[r2SCAN] monolayer CuInP2S6 in the CuInP2S6-type structure, -2% isotropic in-plane strain, structural relaxation from a polar state, polarization directed upward (remark: the same calculation in r2SCAN+rVV10 missed its lab check): height of the mobile cation above the layer's middle = 1.394 Å